Calculated properties

Within SevenNet-0 (machine-learned potential), ordered Sn0.5Ge0.25Si0.25O2 (space group C2/m, no. 12) is found to have a lowest optical phonon at the zone centre (negative if imaginary) of 117.1 cm⁻¹.